When W diffusion along the coincidence interface of Ru(0001) with two sheets of graphene (lattice-matched at 13:16 surface cells with a 13.9° twist, mismatch strain of -1% and -1% taken up by graphene) is calculated with r²SCAN+rVV10 (remark: the same calculation in r2SCAN missed its lab check; an idealized interface), the ΔE_sub of W relative to the most stable W state there is 0.00 eV and the substitutional tungsten–ruthenium vacancy pair energy relative to the most stable tungsten state there is 1.19 eV.